MgScO(BO3) in Pnma, orthorhombic, conduction electrons | HSE06+SOC | Seebeck coefficient at 300 K (doping 1e+18 per cm³) -618 μV/K | Seebeck coefficient at 300 K (doping 1e+19 per cm³) -421 μV/K | Seebeck coefficient at 300 K (doping 1e+20 per cm³) -228 μV/K | Seebeck coefficient at 300 K (doping 1e+21 per cm³) -66 μV/K
ZnInGaSe2S2 in C2 | r2SCAN | rms displacement at 298 K (S, a) 0.098 Å | rms displacement at 298 K (S, b) 0.105 Å | rms displacement at 298 K (S, c) 0.105 Å
cadmium monoxide in P3m1, trigonal | HSE06+SOC | undoped conductivity over relaxation time (a, 600 K) 0.00026 ×10¹⁸ per Ω m s | undoped conductivity over relaxation time (a, 900 K) 0.014 ×10¹⁸ per Ω m s | undoped conductivity over relaxation time (c, 600 K) 0.00024 ×10¹⁸ per Ω m s | undoped conductivity over relaxation time (c, 900 K) 0.013 ×10¹⁸ per Ω m s
HfNiPt6 in P4/mmm, tetragonal | r2SCAN | field gradient Vzz (Hf) -4.24 ×10²¹ V/m² | quadrupole coupling size (Hf) 346 MHz | highest NQR line (Hf) 74.1 MHz
CuAuO2 in R-3m | r2SCAN | quadrupole coupling size (Au) 325 MHz | highest NQR line (Au) 163 MHz
Mn3Fe in Cmcm, orthorhombic | r2SCAN | Curie Weiss temperature -1780 K
SrIn2P2 in P63/mmc, P vacancy | DD-RSH-CAM | transition level above valence band (+1/0) 0.25 eV | transition level below conduction band (+1/0) 0.78 eV | transition level above valence band (0/-1) 0.43 eV | transition level below conduction band (0/-1) 0.59 eV | transition level above valence band (-1/-2) 0.92 eV | transition level below conduction band (-1/-2) 0.10 eV
BaMgAsF in P4/nmm | r2SCAN | hole Frohlich coupling 3.37 | hole polaron binding 98 meV